Calculated properties

Sr2LaTaAs4 in C2/m, #12 / PBE / mean density of states in a window of roughly ±0.2 eV centred on E_F: 0.206 states/eV per atom